At the HSE level, Y$_3$Bi$_5$O$_4$ (space group C2, #5) shows a formation energy of -1.52 eV/atom.